## SnV2O6 (space group P-31m), (10-11) surface
DFT (r2SCAN) results
surface energy σ: 0.92 J/m²

## Ti2Al (space group P63/mmc), (10-12) facet
DFT (r2SCAN) results
surface energy σ: 2.07 J/m²